Computed values

Calculations on IrO6Sr2Zr (#123) with GGA-PBE (remark: doubtful) yield a density of states within about 0.2 eV of the Fermi energy of 0.426 states/eV per atom and a largest single-site spin moment (m_max) of 0.404 μ_B.
Calculations on a 2D form of nickel(II) selenide (in-plane strain: +4%, biaxial) with r²SCAN yield a density of states within about 0.2 eV of the Fermi energy of 1.021 states/eV per atom.
With PBE+D3(BJ), we obtain for NbS4W (#8) ((100) biaxial strain, ε∥ = +2.4%, ε⊥ = 0) a density of states within about 0.2 eV of the Fermi energy of 0.429 states/eV per atom, an energy difference ΔE with respect to the unstrained lattice of 16.08 meV/atom and a mean biaxial stress (tension positive) of 5.957 GPa.
With GGA-PBE, we obtain for HfSe6TiZr (#156) a density of states within about 0.2 eV of the Fermi energy of 0.481 states/eV per atom.
With revPBE+SOC, we obtain for TaMo3N4 (C2/m) a density of states within about 0.2 eV of the Fermi energy of 0.468 states/eV per atom.
With GGA-PBEsol, we obtain for hafnium mononitride (#216) (+1.2% (001) biaxial strain) a density of states within about 0.2 eV of the Fermi energy of 0.324 states/eV per atom, an avg. Fermi velocity vF of 7.399 10⁵ m/s, an energy difference ΔE with respect to the unstrained lattice of 3.710 meV/atom and a mean biaxial stress (tension positive) of 3.614 GPa.
With GGA-PBEsol, we obtain for CuPdPtSn (#216) (pressurized to 5 GPa) a density of states within about 0.2 eV of the Fermi energy of 0.369 states/eV per atom and an avg. Fermi velocity vF of 9.652 10⁵ m/s.
Calculations on CNNbTa (#156) (-1.2% (11-20) biaxial strain) with GGA-PBEsol yield a density of states within about 0.2 eV of the Fermi energy of 0.597 states/eV per atom, an energy difference ΔE with respect to the unstrained lattice of 2.207 meV/atom and a mean biaxial stress (tension positive) of -2.143 GPa.
Calculations on ruthenium tribromide (#193) (-2.4% (0001) biaxial strain) with r2SCAN+rVV10 yield a density of states within about 0.2 eV of the Fermi energy of 0.689 states/eV per atom.
Calculations on HfZr4CN4 (R3m) (-3% biaxial strain in the (0001) plane) with optB86b-vdW yield a density of states within about 0.2 eV of the Fermi energy of 0.299 states/eV per atom.
With GGA-PBE, we obtain for NbSi4Ti3 (#47) (-1.5% (100) biaxial strain) a density of states within about 0.2 eV of the Fermi energy of 0.628 states/eV per atom, an energy difference ΔE with respect to the unstrained lattice of 4.646 meV/atom and a mean biaxial stress (tension positive) of -3.093 GPa.
Calculations on ordered Ta0.75Nb0.25Ge (#47) with revTPSS yield a density of states within about 0.2 eV of the Fermi energy of 0.658 states/eV per atom.
With r²SCAN, we obtain for HfB2 (P6/mmm) (on the lattice of AlB2) a density of states within about 0.2 eV of the Fermi energy of 0.085 states/eV per atom, an isotropic shear modulus μ (Hill approximation) of 375.4 GPa, an E_VRH of 886.5 GPa, a c11 of 955.4 GPa, a c12 of 157.3 GPa and a c13 of 291.8 GPa. Experiment gives unstrained HfB2 (P6/mmm) a shear modulus of 228 GPa. Experiment gives unstrained HfB2 (hexagonal, P6/mmm) a Young's modulus of 480 GPa.
With GGA-PBEsol, we obtain for CeHf3Si4 (Pm) (+1% uniaxial strain along [100]) (remark: doubtful) a density of states within about 0.2 eV of the Fermi energy of 0.670 states/eV per atom.
With r²SCAN, we obtain for Ti2BiAlO6 (P4/mmm) (at 7.5 GPa) a density of states within about 0.2 eV of the Fermi energy of 0.068 states/eV per atom.
With optB88-vdW, we obtain for Cl4FeNi (#65) a density of states within about 0.2 eV of the Fermi energy of 0.772 states/eV per atom, a spin polarisation near the Fermi level of -55.56 % and a largest single-site spin moment (m_max) of 3.411 μ_B.